First-principles data

According to ωB97X-D3(BJ), the gas-phase ligand exchange via proton transfer Ti(CH3)Cl3 + (CH3)3CNH2 → Ti((CH3)3CNH)(CH3)Cl2 + HCl has a Ti-N distance (new bond in the first product) of 1.84 Å, a Ti-N Mayer bond order (new bond in the first product) of 1.21, a Hirshfeld charge on the Ti in the first product of 0.47 e, a H-Cl distance (new bond in the second product) of 1.28 Å and a H-Cl Mayer bond order (new bond in the second product) of 0.99.
At the B3LYP-D4/C-PCM level, the third intermediate in the aqueous cleavage of the Ti-N bond of Ti(NH2)3-NHTi(NH2)3 (a cluster model of a nitrogen-rich nitride of Ti) by HO2⁻ (keeping its O-O bond) (3 further explicit waters, etchant at 1 mol/L, a path on which the metal first binds the new group; at this point: with the bond whole and a new group other than water on the metal) shows a Ti-N distance (bond to the leaving group) of 2.128 Å.